Computed values

compound  space group  system  functional  remark  result
LiFeSe2O8  No. 12  -  r2SCAN meta-GGA  -  net magnetization 0.42 μB/atom
Pb2HfZrO6  No. 99  (110) plane strained biaxially by +1.6%  r2SCAN meta-GGA  -  lattice strain Δd/d_0 of the (110) planes -1.039 %
MgCd3Zn2O6  Cm  +0.8% biaxial strain in the (001) plane  SevenNet-l3i5 (machine-learned potential)  -  energy relative to the unstrained structure 0.782 meV/atom; ⟨σ_∥⟩ (tension positive) 1.063 GPa
Ga2S2Te  No. 109  -  DFT-LDA  -  average electron effective mass 0.37 m_0
HgMg3S2Se2  No. 25  -  PET-MAD-S 1.6+D3(BJ) (machine-learned potential)  without LO-TO splitting  highest-frequency Γ mode without LO–TO splitting 370 cm^-1
zirconium silicate  No. 18  -  DFT (PBEsol)  -  average electron effective mass 0.97 m_0
Sc2Pd3Al3  No. 115  -  MACE-MPA-0 (machine-learned potential)  -  formation energy per atom -0.72 eV/atom
ScPb2TaO6  Amm2  +4.5% biaxial strain in the (100) plane  DFT (PBE)  -  average electron effective mass 0.49 m_0